Simulation summary

transition-state theory on rev-vdW-DF2//r2SCAN+rVV10 run on bare ruthenium(0001), reaction C2F3O2* + H2O → CF3COOH + OH* at a full inhibitor layer of CF3COOH (bound by CF3COOH → C2O2F3* + ½ H2; 6.3 per nm²), 1.57 nm² cell, gas at 10 Pa (remark: r2SCAN+rVV10 missed its lab check on layers' densities and losses) finished: Arrhenius activation energy E_a with the adsorbed state as initial state, T = 250 °C = 1.10 eV, log k (base 10, k in s⁻¹) for the surface reaction from the adsorbed state at 250 °C = 2.4, log10 k_r (reverse reaction, k_r in s⁻¹) at 250 °C = 11.6, log10 of the reactive sticking coefficient at 250 °C = -5.7
transition-state theory on HSE06-D3(BJ)//r2SCAN+rVV10 run on a-HfO₂ (6.7 OH/nm²), reaction HfCl4 → HfCl3* + Cl* at a full inhibitor layer of butanoic acid (bound by nPrCOOH + OH* → C4H7O2* + H2O; 5.0 per nm²), 1.19 nm² cell, gas at 10 Pa (remark: not checked against measurements; from a constrained structure, not a true saddle; one patch of a glass that a learned potential made; the inhibitors move aside, over an unknown barrier; the top may be a constrained point on the way into the layer; the top of the way in, as none of the reaction's own was located; with estimated vibrations) finished: Arrhenius activation energy E_a with the adsorbed state as initial state, T = 250 °C = 1.16 eV, log k (base 10, k in s⁻¹) for the surface reaction from the adsorbed state at 250 °C = 0.2, log10 of forward reaction events per site per second at 250 °C, disregarding the reverse reaction = -8.0
transition-state theory on r2SCAN+rVV10 run on a-SiO₂ (4.1 OH/nm²), reaction O-H* + Cu(dmap)2 → O-Cu(dmap)* + Hdmap (Cu(dmap)2 = bis(1-dimethylamino-2-propoxo)copper) at a full inhibitor layer of (dimethylamino)trimethylsilane (bound by SiMe3(NMe2) + H* → SiC3H9* + C2H7N; 2.8 per nm²), less one molecule per cell,, 1.45 nm² cell, gas at 10 Pa (remark: not checked against measurements; an unconfirmed saddle; one patch of a glass that a learned potential made; the slab has a lower form; with estimated vibrations) finished: Arrhenius activation energy E_a with the adsorbed state as initial state, T = 250 °C = 0.86 eV, log10(ν / s⁻¹) of the reaction out of the adsorbed state at 250 °C = 11.9, log k (base 10, k in s⁻¹) for the surface reaction from the adsorbed state at 250 °C = 3.7, log10 of the reactive sticking coefficient at 250 °C = -5.8
transition-state theory on rev-vdW-DF2//r2SCAN+rVV10 run on bare TiN(100) slab, reaction [C4H10Si]H* + MoCl5 → [C4H10Si]MoCl4* + HCl at a full inhibitor layer of butylsilane (bound by SiH3(nBu) → SiC4H11* + ½ H2; 5.6 per nm²), less one molecule per cell,, 1.78 nm² cell, gas at 10 Pa (remark: not checked against measurements; a lower path may exist; from a constrained structure, not a true saddle; other bonds change too; the adsorbed precursor is ionized, so this holds only at about one per cell; the true top may be higher; with estimated vibrations) finished: Arrhenius activation energy E_a with the adsorbed state as initial state, T = 400 °C = 3.04 eV, log k (base 10, k in s⁻¹) for the surface reaction from the adsorbed state at 400 °C = -12.0
transition-state theory on rev-vdW-DF2//r2SCAN+rVV10 run on W(110), with half a layer of O in threefold hollows (2×1), reaction Ru(tmm)(CO)3 → Ru(tmm)(CO)2* + CO* (Ru(tmm)(CO)3 = tricarbonyl(trimethylenemethane)ruthenium) at a full inhibitor layer of aniline (bound by aniline → C6H6N* + ½ H2; 3.5 per nm²), 1.70 nm² cell, gas at 10 Pa (remark: not checked against measurements; from a constrained structure, not a true saddle; with estimated vibrations) finished: Arrhenius activation energy E_a with the adsorbed state as initial state, T = 250 °C = 3.99 eV, log k (base 10, k in s⁻¹) for the surface reaction from the adsorbed state at 250 °C = -27.4, log10 of the reactive sticking coefficient at 250 °C = -42.5
transition-state theory on rev-vdW-DF2//r2SCAN+rVV10 run on bare copper(111), reaction Ru(tmm)(CO)3 → Ru(tmm)(CO)2* + CO* (Ru(tmm)(CO)3 = tricarbonyl(trimethylenemethane)ruthenium) at a full inhibitor layer of diethyl sulfide (bound by Et2S → C4H9S* + ½ H2; 2.7 per nm²), 1.48 nm² cell, gas at 10 Pa (remark: not checked against measurements; the inhibitors move aside, over an unknown barrier; the top may be a constrained point on the way into the layer; with estimated vibrations) finished: Arrhenius activation energy E_a with the adsorbed state as initial state, T = 250 °C = 1.40 eV, log k (base 10, k in s⁻¹) for the surface reaction from the adsorbed state at 250 °C = -0.9, log10 k_r (reverse reaction, k_r in s⁻¹) at 250 °C = 8.7, log10 of forward reaction events per site per second at 250 °C, disregarding the reverse reaction = -12.3
transition-state theory on HSE06-D3(BJ)//r2SCAN+rVV10 run on amorphous Al₂O₃ with 7.2 × 10¹⁴ F atoms/cm², reaction RuCp2 → Ru(C5H5)* + C5H5* (RuCp2 = bis(cyclopentadienyl)ruthenium), 1.11 nm² cell, gas at 10 Pa (remark: r2SCAN+rVV10 missed its lab check on sticking probabilities; a lower path may exist; a structure isn't fully relaxed; one patch of a glass that a learned potential made; the slab has a lower form) finished: Arrhenius activation energy E_a with the adsorbed state as initial state, T = 250 °C = 3.30 eV, log k (base 10, k in s⁻¹) for the surface reaction from the adsorbed state at 250 °C = -19.5, log10 k_r (reverse reaction, k_r in s⁻¹) at 250 °C = 7.9, log10 of forward reaction events per site per second at 250 °C, disregarding the reverse reaction = -22.6